When Mn2SnS4 in Cmmm is calculated with r²SCAN, the highest phonon frequency is 332 cm-1, the highest longitudinal phonon frequency at gamma is 328 cm-1, the mean phonon frequency is 191 cm-1, the Debye temperature of the mean phonon frequency is 365 K, the widest phonon gap is 0 cm-1 and the zero point energy is 35.4 meV/atom.
When NH₄FePO₄·H₂O in Pc, monoclinic is calculated with r²SCAN+U+rVV10, the highest phonon frequency is 3576 cm-1 and the highest longitudinal phonon frequency at gamma is 3576 cm-1.
When TlHoTe₂ in R3̄m, rhombohedral is calculated with r²SCAN+rVV10, the highest phonon frequency is 161 cm-1, the highest longitudinal phonon frequency at gamma is 161 cm-1, the mean phonon frequency is 82 cm-1, the Debye temperature of the mean phonon frequency is 157 K, the widest phonon gap is 0 cm-1 and the zero point energy is 15.3 meV/atom.
When YAlO3 in R-3c is calculated with r²SCAN, the highest phonon frequency is 790 cm-1, the highest longitudinal phonon frequency at gamma is 790 cm-1, the mean phonon frequency is 401 cm-1, the Debye temperature of the mean phonon frequency is 769 K, the widest phonon gap is 0 cm-1 and the zero point energy is 74.6 meV/atom.
When Ba₃Bi₂RuO₉ in P3̄c1, trigonal is calculated with r²SCAN (remark: has imaginary modes; may be too low, without LO-TO splitting), the highest phonon frequency is 624 cm-1.
We ran r²SCAN on ZnMnGa₄S₈ in C2, monoclinic and found that its highest phonon frequency is 385 cm-1, its highest longitudinal phonon frequency at gamma is 385 cm-1, its mean phonon frequency is 226 cm-1, its Debye temperature of the mean phonon frequency is 433 K, its widest phonon gap is 35 cm-1 and its zero point energy is 41.9 meV/atom.
We ran r²SCAN on La₄CuO₇ in C2/m, monoclinic and found that its highest phonon frequency is 576 cm-1, its highest longitudinal phonon frequency at gamma is 576 cm-1, its mean phonon frequency is 267 cm-1, its Debye temperature of the mean phonon frequency is 512 K, its widest phonon gap is 0 cm-1 and its zero point energy is 49.6 meV/atom.
When Mn₅B₃ in I4/mcm, tetragonal is calculated with r²SCAN, the highest phonon frequency is 747 cm-1, the mean phonon frequency is 368 cm-1, the Debye temperature of the mean phonon frequency is 706 K, the widest phonon gap is 85 cm-1, the zero point energy is 68.4 meV/atom and the isochoric specific heat at 298 K is 0.495 J/(g K).